Simulation summary

| Formula | Symmetry | experiment | Functional | Remark | Calculated energy band gap [eV] |
|---|---|---|---|---|---|
| Ga5RuO4 | P2/m | - | DFT (r2SCAN) | - | 0.00 |
| monoclinic SnGeSeS | P21/m | - | DD-RSH-CAM with spin-orbit coupling | - | 1.21 |
| cubic MnCoRhSb | F-43m | - | DFT (r2SCAN) | - | 0.00 |
| rhombohedral Mg4VO5 | R-3m | - | hybrid DFT (HSE06) | - | 3.26 |
| monoclinic MgZnScAlS5 | P21/m | - | hybrid DFT (HSE06) | - | 2.56 |
| CuPt-ordered Ga2SbAs | - | GaAs0.5Sb0.5 (alloy, F-43m): band gap 0.81 eV | r2SCAN+rVV10 | without spin-orbit coupling | 0.00 |
| monoclinic Y2TiO7 | C2/m | - | r2SCAN+rVV10 | - | 1.23 |
| orthorhombic Mo3B2C | Cmmm | - | DFT (r2SCAN) | - | 0.00 |
| orthorhombic LaO2 | Cmcm | - | hybrid DFT (HSE06) | - | 0.52 |
| Li3ScNi2 | P-1 | - | DFT (r2SCAN) | - | 0.00 |
| tetragonal Ti2Si5 | I4/mmm | - | DFT (r2SCAN) | - | 0.00 |
| trigonal KBa2Nb2MoO9 | P-3m1 | - | hybrid DFT (HSE06) | - | 1.00 |